Simulation summary

am-Ga2O3, O atom (neighbours Ga at 1.81 Å (which has 4 O), Ga at 1.96 Å (5 O), Ga at 2.07 Å (4 O); 2.69 Å from the defect) at interstitial H (charge -1; as H on metal; nearest metals Ga at 1.5 Å, Ga at 2.9 Å, Ga at 2.9 Å, Ga at 3.0 Å and Ga at 3.3 Å) by r2SCAN meta-GGA (remark: such values missed their lab check; a learned potential made the glass; usually not the lowest form at this charge) → quadrupole coupling C_Q of ¹⁷O -5.93 MHz, field-gradient asymmetry η 0.81
amorphous In-Zn mixed oxide with a molar In-to-Zn ratio of 1:3, O atom (of a hydroxyl; neighbours Zn at 1.96 Å (which has 4 O), Zn at 2.10 Å (5 O), Zn at 2.13 Å (4 O); H at 0.981 Å; 0.98 Å from the defect) at interstitial H (charge +1; as a hydroxyl; nearest metals Zn at 2.5 Å, Zn at 2.5 Å, Zn at 2.6 Å, Zn at 2.6 Å and Zn at 2.6 Å) by r2SCAN meta-GGA (remark: such values missed their lab check; a learned potential made the glass; includes a lasting rearrangement of the glass) → quadrupole coupling C_Q of ¹⁷O -5.90 MHz, field-gradient asymmetry η 0.37
non-crystalline In–Ga–Zn oxide with [In]:[Ga]:[Zn] = 1:1:2, O atom (bonded to 1 Ga and 2 Zn; to 1 In, 1 Ga and 2 Zn without the defect; 3.22 Å from the defect) at an O vacancy (charge 0; the missing O was bonded to 3 In and 1 Zn; nearest metals In at 1.8 Å, Zn at 1.8 Å, In at 2.2 Å, In at 2.9 Å and Zn at 3.7 Å) by HSE06 on r2SCAN geometries (remark: such values missed their lab check; a learned potential made the glass) → quadrupole coupling C_Q of ¹⁷O 3.42 MHz
non-crystalline In–Ga–Zn oxide with [In]:[Ga]:[Zn] = 4:1:1, O atom (bonded to 2 In and 2 Ga; 3.51 Å from the defect) at interstitial H (charge +1; as a hydroxyl; nearest metals In at 2.7 Å, In at 2.7 Å, In at 2.8 Å, In at 3.0 Å and In at 3.1 Å) by r2SCAN meta-GGA (remark: such values missed their lab check; a learned potential made the glass; the structure isn't a minimum in HSE06; includes a lasting rearrangement of the glass) → quadrupole coupling C_Q of ¹⁷O -1.87 MHz, field-gradient asymmetry η 0.57
non-crystalline In–Ga–Zn oxide with [In]:[Ga]:[Zn] = 1:4:1, O atom (bonded to 1 In and 2 Ga; 3.06 Å from the defect) at an O vacancy holding one H (charge +1; as H on metal; the missing O was bonded to 3 Ga; nearest metals Ga at 1.8 Å, Ga at 2.0 Å, Ga at 2.2 Å, Ga at 3.1 Å and Zn at 3.1 Å) by HSE06 on r2SCAN geometries (remark: such values missed their lab check; a learned potential made the glass) → quadrupole coupling C_Q of ¹⁷O 5.68 MHz
amorphous In-Ga-Zn oxide (In:Ga:Zn = 3:1:1), O atom (bonded to 3 In and 1 Zn at 2.05 to 2.15 Å), defect-free, quenched sample 1 by r2SCAN meta-GGA (remark: such values missed their lab check; a learned potential made the glass) → quadrupole coupling C_Q of ¹⁷O 3.69 MHz, field-gradient asymmetry η 0.52
non-crystalline In–Ga–Zn oxide with [In]:[Ga]:[Zn] = 1:3:2, O atom (bonded to 1 In, 2 Ga and 1 Zn; to 2 In and 1 Ga without the defect; 2.12 Å from the defect) at an O vacancy holding one H (charge -1; as H on metal; the missing O was bonded to 2 Ga and 1 Zn; nearest metals Zn at 1.9 Å, Ga at 2.0 Å, Ga at 2.7 Å, Ga at 3.2 Å and In at 3.4 Å) by r2SCAN meta-GGA (remark: such values missed their lab check; a learned potential made the glass; metals trap two of the electrons, and in HSE06 such forms are almost never as stable as charge +1; the sign means little, as η is near 1) → quadrupole coupling C_Q of ¹⁷O -2.72 MHz, field-gradient asymmetry η 0.99
amorphous InGaZnO4 of low density (5.53 g/cm³), O atom (bonded to 1 Ga and 2 Zn; 2.78 Å from the defect) at an O vacancy (charge 0; the missing O was bonded to 1 In and 2 Ga; nearest metals Ga at 1.5 Å, In at 1.7 Å, Ga at 2.5 Å, Zn at 3.3 Å and In at 3.4 Å) by HSE06 on r2SCAN geometries (remark: such values missed their lab check; a learned potential made the glass) → quadrupole coupling C_Q of ¹⁷O 5.38 MHz
non-crystalline In–Ga–Zn oxide with [In]:[Ga]:[Zn] = 3:1:2, O atom (bonded to 2 In and 2 Zn at 1.98 to 2.16 Å), non-defective cell, melt-quench realization 6 by r2SCAN meta-GGA (remark: such values missed their lab check; a learned potential made the glass) → quadrupole coupling C_Q of ¹⁷O 2.76 MHz, field-gradient asymmetry η 0.55
amorphous Ga-Zn oxide (Ga:Zn = 1:2), O atom (bonded to 1 Ga and 2 Zn; 2.84 Å from the defect) at an O vacancy holding two H (charge 0; as two H on metals; the missing O was bonded to 2 Ga and 1 Zn; nearest metals Ga at 1.8 Å, Zn at 2.0 Å, Zn at 2.5 Å, Zn at 2.6 Å and Zn at 3.5 Å) by LAK on r2SCAN geometries (remark: such values missed their lab check; a learned potential made the glass; includes a lasting rearrangement of the glass) → quadrupole coupling C_Q of ¹⁷O 4.14 MHz
non-crystalline In–Ga–Zn oxide with [In]:[Ga]:[Zn] = 1:3:6, O atom (bonded to 2 In and 1 Zn; 3.04 Å from the defect) at an O vacancy holding one H (charge -1; as H on metal; the missing O was bonded to 2 Ga and 2 Zn; nearest metals Ga at 1.3 Å, Zn at 1.8 Å, Zn at 2.0 Å, Zn at 3.1 Å and Ga at 3.6 Å) by LAK on r2SCAN geometries (remark: such values missed their lab check; a learned potential made the glass; metals trap two of the electrons, and in HSE06 such forms are almost never as stable as charge +1; includes a lasting rearrangement of the glass) → quadrupole coupling C_Q of ¹⁷O -3.80 MHz
non-crystalline In–Ga–Zn oxide with [In]:[Ga]:[Zn] = 3:2:1, O atom (bonded to 3 In and 1 Ga; 3.31 Å from the defect) at interstitial H (charge +1; as a hydroxyl; nearest metals Zn at 2.4 Å, Ga at 2.5 Å, In at 2.6 Å, In at 2.9 Å and Ga at 3.0 Å) by r2SCAN meta-GGA (remark: such values missed their lab check; a learned potential made the glass) → quadrupole coupling C_Q of ¹⁷O -1.92 MHz, field-gradient asymmetry η 0.87